DFT (r2SCAN) run on C54 TiSi2 (011) twin boundary with Al substituting for Si, solute coverage 0.88 nm⁻², axes a < b < c (remark: the solute's site lies off the boundary plane) finished: shortest Al-Si contact = 2.51 Å, shortest Al-Ti contact = 2.63 Å, QTAIM (Bader) atomic charge of the Al solute = 1.07 e, GB expansion along the plane normal, referenced to the clean GB = 0.02 Å
DFT (r2SCAN) run on Al substituting for Mo at the (112)[1-10] symmetric tilt grain boundary in C11b MoSi2, 1.22 solute atoms per nm² finished: shortest Al-Si contact = 2.61 Å, GB expansion along the plane normal, referenced to the clean GB = 0.06 Å
PBE0-D3(BJ) run on gaseous [Al(SiH3)3]2 finished: minimum Al-Si distance from the central atom to a ligand = 2.444 Å, longest center-to-ligand Al-Si distance = 2.627 Å, intrinsic atomic orbital charge on the central Al = 0.03 e, atoms-in-molecules (AIM) charge of the central Al atom = 1.89 e, M–M distance, where M is the central atom = 2.697 Å